Computed values

| compound | symmetry | functional | result |
|---|---|---|---|
| hexagonal Sc₂CS | P6₃/mmc, #194 | DFT-r2SCAN | calculated density 3.62 g/cm3; E_coh 6.20 eV atom⁻¹; Fermi-level density of states 0.015 per eV per atom |
| tetragonal MgHf₂Ga₂ | P4/mbm, #127 | DFT-PBE | net magnetization 0.00 Bohr magnetons per atom |
| Y4AuHg3 | P4/mmm | DFT-r2SCAN | atomic volume 24.8 Å^3/atom |
| hexagonal Li₂CuP | P6₃/mmc, #194 | DFT-r2SCAN | modulus of rigidity (G) 50 GPa; Young's modulus (Y) 119 GPa |